Calculated properties

AgAu4Al in Cmmm / r2SCAN meta-GGA / average QTAIM charge of Ag 0.25 e / average QTAIM charge of Au -0.58 e / average QTAIM charge of Al 2.08 e
Cu2Au6Al in Fmmm / r2SCAN meta-GGA / average QTAIM charge of Cu 0.36 e / average QTAIM charge of Au -0.46 e / average QTAIM charge of Al 2.03 e
Sr2MnNi3As4 in P-4m2 / r2SCAN meta-GGA / average QTAIM charge of Sr 1.38 e / average QTAIM charge of Mn 0.75 e / average QTAIM charge of Ni -0.11 e / average QTAIM charge of As -0.80 e
Hf4CoPt in I422 / r2SCAN meta-GGA / average QTAIM charge of Hf 0.99 e / average QTAIM charge of Co -1.49 e / average QTAIM charge of Pt -2.47 e
Zr2MoIn in P4/mmm / r2SCAN meta-GGA / average QTAIM charge of Zr 1.12 e / average QTAIM charge of Mo -1.25 e / average QTAIM charge of In -0.99 e
Ca5Pd6Sn6 in Im-3m / r2SCAN meta-GGA / average QTAIM charge of Ca 1.41 e / average QTAIM charge of Pd -0.80 e / average QTAIM charge of Sn -0.37 e
C11H11N9O3 in P-1 / r2SCAN+rVV10 / average QTAIM charge of C 0.92 e / average QTAIM charge of H 0.26 e / average QTAIM charge of O -1.24 e / average QTAIM charge of N -1.03 e
SrMgPH in R-3m / r2SCAN meta-GGA / average QTAIM charge of Sr 1.49 e / average QTAIM charge of Mg 1.61 e / average QTAIM charge of P -2.32 e / average QTAIM charge of H -0.77 e
Y2CrN4 in P21/m / r2SCAN meta-GGA / average QTAIM charge of Y 2.08 e / average QTAIM charge of Cr 1.73 e / average QTAIM charge of N -1.47 e
BaAgTeSe3 in P21/m / r2SCAN+rVV10 / average QTAIM charge of Ag 0.25 e / average QTAIM charge of Ba 1.45 e / average QTAIM charge of Te 0.61 e / average QTAIM charge of Se -0.77 e
TaRh4Pt7 in P-1 / r2SCAN meta-GGA / average QTAIM charge of Ta 1.83 e / average QTAIM charge of Rh 0.12 e / average QTAIM charge of Pt -0.33 e
La3AgIn3 in C2/m / r2SCAN meta-GGA / average QTAIM charge of La 1.36 e / average QTAIM charge of Ag -0.88 e / average QTAIM charge of In -1.07 e